Q: What does PBE+D3(BJ) give for ReMo3S8 (Imm2) (-1% biaxial strain in the (001) plane)?
A: The unit-cell parameter a is 3.102 Å, the unit-cell parameter b is 23.86 Å, the lattice constant c is 5.469 Å, the density is 5.994 g/cm³, the mean nearest-neighbor separation is 2.388 Å and the shortest bond length from Re to its first coordination sphere is 2.373 Å.

Task: estimate the PBE+U result for Cs2Na3CoO4 (Ibam).
Answer: E_f -1.48 eV/atom

Q: What does PBE give for a two-dimensional crystal of ordered Sb2Se0.5Te2.5 (+1% biaxial strain in its plane)?
A: The energy difference ΔE with respect to the unstrained lattice is 1.397 meV per atom and the mean in-plane stress (σ_xx + σ_yy)/2 (negative in compression) is 0.729 N/m.

Task: estimate the PBEsol result for Al2InN3 (Cc) (-0.75% biaxial strain in the (001) plane).
Answer: hole effective mass (harmonic mean over directions) 0.722 m0, energy difference ΔE with respect to the unstrained lattice 1.688 meV per atom and mean biaxial stress (tension positive) -2.911 GPa

Task: estimate the PBEsol result for zinc-blende GaN (F-43m).
Answer: unit-cell parameter a 4.496 Å, density 6.118 g/cm³, mean nearest-neighbor separation 1.947 Å, shortest bond length from Ga to its first coordination sphere 1.947 Å and distance from gallium to the furthest atom in its first coordination sphere 1.947 Å
As measured, it has a = 4.5 Å (zincblende, 298 K) and a density of 6.095 g/cm³ (zincblende).

Q: What does optB88-vdW give for PtZrSe4 (P2/m)?
A: The average volume per atom is 24.1 Å³ per atom.

Q: What does LDA give for Zr2Fe3Mn3N2 (P-4m2)?
A: The mean density of states in a window of roughly ±0.2 eV centred on E_F is 0.655 states/eV per atom.

Q: What does PBE give for a two-dimensional crystal of GeSb2SeTe3 (remark: doubtful)?
A: The conduction band minimum below the vacuum level is 4.69 eV.

Q: What does PBE+D3 give for ordered MgBr1.5I0.5 (P3m1)?
A: The electron effective mass is 0.29 m0.

Q: What does PBE+D3(BJ) give for MoTaS2Se2 (P3m1) (-0.75% biaxial strain in the (0001) plane)?
A: The mean density of states in a window of roughly ±0.2 eV centred on E_F is 0.434 states/eV per atom, the energy difference ΔE with respect to the unstrained lattice is 1.797 meV per atom and the mean biaxial stress (tension positive) is -1.829 GPa.

Task: estimate the vdW-DF-cx result for SnPbLi2 (P4/mmm).
Answer: average volume per atom 21.4 Å³ per atom

Task: estimate the rev-vdW-DF2 result for a sheet of Ge4SSeTe2 (+1.6% biaxial strain in its plane).
Answer: mean nearest-neighbor separation 2.608 Å, thickness t measured between outermost atomic centres 8.560 Å, shortest bond length from Te to its first coordination sphere 2.759 Å and distance from tellurium to the furthest atom in its first coordination sphere 2.832 Å

Q: What does PBEsol give for Al2AsSb (P3m1) (on the lattice of Ga2AsSb)?
A: The lowest zone-centre optic mode frequency (negative when imaginary) is 49.95 cm^-1.

Task: estimate the PBEsol result for Ba2LaTaO6 (R-3).
Answer: calculated smallest valence-to-conduction band gap at the same k-point 3.854 eV

Task: estimate the RPBE result for rhombohedral BTO.
Answer: calculated VBM–CBM gap 2.86 eV
In experiments on BaTiO3 (perovskite), the band gap is 3.2 eV (approximate, undoped).

Q: What does PBEsol give for ordered Mg0.5Zn0.5O (P3m1) (+3% biaxial strain in the (0001) plane) (remark: without LO-TO splitting)?
A: The top zone-centre optical mode is 513 cm^-1.